Simulation summary

crystal	space group	case	functional	calculated least direct gap [eV]
antifluorite K2Se	Fm-3m	on the r2SCAN+rVV10 structure	QSGW with the vertex	4.47